Calculations on SnO₂ (P42/mnm) at a substitutional Cl doping level of 5.7×10²⁰/cm³ (1.04% of O positions) (periodic array of neutral dopants, at the undoped r2SCAN lattice, a competing form, site symmetry m) with r²SCAN (remark: not checked against measurements) yield an energy relative to the preferred form with site symmetry mm2 of 0.00 eV, a mean radius R1 of the first coordination shell of Cl of 2.389 Å, a shortest nearest-neighbour bond length at the chlorine atom of 2.350 Å, a longest Cl nearest-neighbor bond length of 2.409 Å and a shift of Cl away from its nominal lattice site of 0.19 Å.
With r²SCAN, we obtain for Al-doped Si₃Ge (P-4m2, 1.5×10²¹ cm⁻³, 4.17% of Si sites substituted) (ordered alloy, periodic array of neutral dopants, site beside 2 Si and 2 Ge, at the undoped r2SCAN lattice, a competing form, moved to the site beside 4 Si, site symmetry -42m) (remark: not checked against measurements) an energy relative to the preferred form with site symmetry mm2 of 0.18 eV, a mean radius R1 of the first coordination shell of Al of 2.422 Å and a shift of Al away from its nominal lattice site of 0.00 Å.